Compound  Symmetry  System  Functional  Maximum refractive index over all polarization directions at a wavelength of 1310 nm
Zn$_4$Se$_3$S  R3m, #160  -  r2SCAN with the gap of HSE06, with independent particles  2.45
InAgTeS  I2$_1$2$_1$2$_1$, #24  -  r2SCAN with the gap of HSE06, with independent particles  2.87
tin(IV) selenide  I$\bar{4}$2d, #122  -  r2SCAN with the gap of HSE06, with independent particles  2.80
InAuSe$_2$  I$\bar{4}$2m, #121  -  r2SCAN with the gap of HSE06, with independent particles  2.66
AgInSeS  I212121  -  r2SCAN with the gap of HSE06, with independent particles  2.66
SnScCuS$_3$  Cmc2$_1$, #36  -  r2SCAN with the gap of HSE06, with independent particles  3.09
zinc dichloride  I$\bar{4}$2d, #122  -  r2SCAN with the gap of HSE06, with independent particles  1.76
AlAgSeS  I2$_1$2$_1$2$_1$, #24  -  r2SCAN with the gap of HSE06, with independent particles  2.39
Zn$_4$O$_3$S  I$\bar{4}$2m, #121  -  r2SCAN with the gap of HSE06, with independent particles  2.14
AgAcSe$_2$  P2$_1$/c, #14  gap: own, wavelength: 1310, height: 262  r2SCAN, with independent particles  2.93